First-principles data

crystal  symmetry  system  method  E_strained − E_unstrained [meV/atom]  avg. in-plane stress (+ = tension) [GPa]
Ga2Al2As3Bi  Pm  -1.5% equibiaxial strain in (001)  PET-OMat-S (machine-learned potential)  4.614  -1.912